Computed values

When AlCNZr [P4/mmm] is calculated with DFT (LDA), the electronic DOS in a window of about ±0.2 eV centered on the Fermi energy is 0.248 states/eV per atom.

We ran WC on hafnium nitride [Fm-3m] (using the NbN cell parameters) and found that its electronic DOS in a window of about ±0.2 eV centered on the Fermi energy is 0.274 states/eV per atom.

When Co2ZrSi6 [P-3m1] is calculated with DFT-PBE, the electronic DOS in a window of about ±0.2 eV centered on the Fermi energy is 0.308 states/eV per atom.

When TaSi [P63/mmc] is calculated with DFT-PBE, the electronic DOS in a window of about ±0.2 eV centered on the Fermi energy is 0.835 states/eV per atom.

We ran DFT-PBEsol on Ga2Li2Sr [I4/mmm] (under biaxial strain of +3% in the (001) plane) and found that its electronic DOS in a window of about ±0.2 eV centered on the Fermi energy is 0.320 states/eV per atom, its strain energy Es is 6.588 meV/atom and its ⟨σ∥⟩ (tension positive) is 1.655 GPa.

When AsMnRu [P-62m] is calculated with DFT-PBE, the electronic DOS in a window of about ±0.2 eV centered on the Fermi energy is 0.412 states/eV per atom, the spin polarisation of the electronic states near the Fermi level is -39.86 % and the highest spin moment of any atom is 4.010 Bohr magnetons.

When TiPtSiGe [Pmc21] is calculated with DFT (r2SCAN), the electronic DOS in a window of about ±0.2 eV centered on the Fermi energy is 0.507 states/eV per atom.

When AuPd [R-3m] (under biaxial strain of +2.25% in the (10-10) plane) is calculated with revPBE, the electronic DOS in a window of about ±0.2 eV centered on the Fermi energy is 0.633 states/eV per atom and the ⟨vF⟩ is 5.257 10⁵ m/s.

We ran DFT-PBEsol on sodium ferrite [R-3m] (+1.6% strain applied along the [0001] axis) and found that its electronic DOS in a window of about ±0.2 eV centered on the Fermi energy is 0.812 states/eV per atom, its ⟨vF⟩ is 0.496 10⁵ m/s, its spin polarisation of the electronic states near the Fermi level is -100 % and its highest spin moment of any atom is 0.939 Bohr magnetons. Experiment gives unstrained NaFeO2 (β, Pna21) an ordered moment of 4.2 μB (for Fe, 290 K).

When epsilon-FeSi-type nickel monosilicide is calculated with LDA (VWN), the electronic DOS in a window of about ±0.2 eV centered on the Fermi energy is 0.346 states/eV per atom.

We ran rev-vdW-DF2 on VPtTe4 [P2/m] and found that its electronic DOS in a window of about ±0.2 eV centered on the Fermi energy is 0.584 states/eV per atom, its spin polarisation of the electronic states near the Fermi level is 46.33 % and its highest spin moment of any atom is 1.541 Bohr magnetons.

We ran DFT-PBE on B2 PdSc and found that its electronic DOS in a window of about ±0.2 eV centered on the Fermi energy is 0.675 states/eV per atom and its ⟨vF⟩ is 6.239 10⁵ m/s.